Computed values

When monoclinic MgAs$_{3}$P (Pc, No. 7) is calculated with SCAN+rVV10, the threshold energy for strong absorption (10 per micrometer) is 1.957 eV, the R(589 nm) is 36.51 %, the refractive index at a wavelength of 589 nm is 3.966, the k at 589 nm is 0.573, the refractive index at a wavelength of 193 nm is 1.666 and the k at 193 nm is 2.582. When the tetragonal Ti$_{2}$Sm$_{2}$O$_{5}$S$_{2}$ (1 0 1) surface (I4/mmm, No. 139) (3.7 Å slab) is calculated with MACE-MPA-0 (machine-learned potential), the E$_{surf}$ is 0.72 J/m2. When orthorhombic Zn$_{2}$Ti$_{5}$Hf$_{3}$ (Amm2, No. 38) is calculated with BEEF-vdW, the electronic density of states near the Fermi level (within about 0.4 eV) is 1.234 states/eV per atom. We ran TPSS on a neutral Ra vacancy in tetragonal AgRaLiAs$_{2}$ (I$\bar{4}$m2, No. 119) (25-site supercell, all Δμ = 0 relative to the elemental phases) (remark: doubtful: it includes the strain energy of another functional's geometry) and found that its formation energy E$_{f}$ is 3.18 eV.